Calculated properties

AuAsS (space group Pca21) by HSE06 -> theoretical E_g (direct) 1.18 eV